VHBrCl6 in P1 by HSE06 => computed Eg (direct) 2.41 eV
CsRb2CaBr5 in Immm by HSE06 => computed Eg (direct) 5.18 eV, computed Eg (with SOC) 5.11 eV